Calculations on In₂Ga₃P₅(100) surface in Imm2, no. 44 (6.0 Å thick layer) with DFT-PBE yield a ⟨dNN⟩ of 2.403 Å, a slab thickness between the outermost nuclei of 4.656 Å and a smallest interatomic separation of 2.338 Å. Calculations on the (110) surface of SnSe2 in I-42d (8.9 Å film) with DFT-PBE yield a surface formation energy of 0.4 J m-2. With rev-vdW-DF2, we obtain for WMoO₆ in Pm, no. 6 a calculated VBM–CBM gap of 1.4 eV. Calculations on a substitutional chlorine impurity at the selenium site (next to 3 Ga) in In₃GaTe₂Se₂ in P3m1, no. 156 (1 out of 8) with PBE+D3(BJ) (remark: doubtful: the moment doesn't fit the electron count, so bands are partly filled on this k-mesh) yield a total spin moment per cell of 0.556 Bohr magnetons and a maximum site-projected spin moment of 0.042 Bohr magnetons. Calculations on a neutral missing sulfur atom in In₂SeS in P3̄m1, no. 164 (simulation box of 32 atoms) with PBE+D3(BJ) yield a calculated largest spacing between adjacent energy levels near the Fermi level of 0.516 eV and a calculated energy separation between the highest filled and lowest empty states of 0.516 eV. With DFT-PBE, we obtain for neutral antisite titanium on the platinum sublattice in TiPtSi in F4̄3m, no. 216 (simulation box of 24 atoms) a maximum site-projected spin moment of 0.918 Bohr magnetons. Calculations on a substitutional arsenic impurity at the selenium site in PtSeTe in P3m1, no. 156 (1 out of 9) with PBE+D3(BJ) yield a substitution energy E_sub of 0.1 eV. With rVV10, we obtain for the (100) surface of FeB-type HfSi in Pnma (10.4 Å film) an electronic density of states near the Fermi level (within about 0.2 eV) of 0.571 states/eV per atom.